Simulation summary

RPBE run on ScPtSi (P-62m), compare: structure finished: volume calculated with the RPBE functional = 16.76 A^3/atom, RPBE formation energy = -1.115 eV atom⁻¹